Computed values

| Compound | Symmetry | System | Functional | Result | measured |
|---|---|---|---|---|---|
| hcp Y | P6₃/mmc, No. 194 | - | r²SCAN | elastic stiffness c33 75.78 GPa; elastic stiffness c44 22.98 GPa; ħω_p (directional average) 3.924 eV; in-plane Drude plasma frequency 3.216 eV; c-axis Drude plasma frequency 5.051 eV; directionally averaged resistivity–mean free path product 10.73 10⁻¹⁶ Ω m² | C33 = 76.9 GPa (hcp, single crystal, 300 K), C44 = 24.3 GPa (single crystal) |
| hcp Zn | P63/mmc | at 8 GPa | GGA-PBEsol | elastic stiffness c33 118.4 GPa; elastic stiffness c44 45.36 GPa; Hill-averaged Poisson ratio 0.294; polycrystalline longitudinal sound velocity 4.918 km/s; transverse sound velocity vt of the polycrystalline aggregate 2.657 km/s; Debye temperature derived from elastic moduli 373.1 K | Zn (P63/mmc) at ambient pressure: longitudinal speed of sound = 4210 m/s, or 4.21 km/s (rolled); Zn (hcp, P63/mmc) at ambient pressure: C33 = 61 GPa (single crystal, 298 K), Poisson's ratio = 0.25, transverse speed of sound = 2.35 km/s, Debye temperature = 305 K; Zn (hexagonal, P63/mmc) at ambient pressure: C44 = 39.6 GPa (single crystal, 298 K) |
| ZnGeN2 | R-3m | - | GGA-PBE | elastic stiffness c33 377.1 GPa; elastic stiffness c44 29.49 GPa; Hill-averaged Poisson ratio 0.319; polycrystalline longitudinal sound velocity 6.414 km/s; transverse sound velocity vt of the polycrystalline aggregate 3.309 km/s; Debye temperature derived from elastic moduli 512.1 K | - |
| PtCdF₆ | R3̄, No. 148 | - | GGA-PBEsol | elastic stiffness c33 60.56 GPa; elastic stiffness c44 29.23 GPa; Hill-averaged Poisson ratio 0.279; polycrystalline longitudinal sound velocity 2.815 km/s; transverse sound velocity vt of the polycrystalline aggregate 1.558 km/s; Debye temperature derived from elastic moduli 215.2 K | - |